{"compound": "electron-impact cracking of C2F5 gas to CF3⁺ + CF2 + 2e⁻", "system": "parent molecule: pentafluoroethyl radical", "method": "r²SCAN-D4//ωB97X-D3(BJ)", "remark": "not checked against measurements", "0 K thermochemical limit for the reaction [eV]": 11.68}
{"compound": "F-atom loss on electron ionization of gaseous C2F2 (products: C2F⁺ + F + 2 e⁻)", "system": "parent molecule: difluoroacetylene", "method": "ωB97M-V//ωB97X-D3(BJ)", "0 K thermochemical limit for the reaction [eV]": 16.37}